Computed values

| formula | symmetry | method | current spin polarization (I_maj − I_min)/(I_maj + I_min) [%] | lowest plasma frequency ωp along any direction [eV] | largest principal plasma frequency [eV] | ρ0λ [10⁻¹⁶ Ω m²] | best-axis ρλ product [10⁻¹⁶ Ω m²] | ρλ along the worst axis [10⁻¹⁶ Ω m²] |
|---|---|---|---|---|---|---|---|---|
| Sr2Cu5Al5 | Amm2 | DFT (r2SCAN) | 0.00 | 3.16 | 3.47 | 23.5 | 21.8 | 25.8 |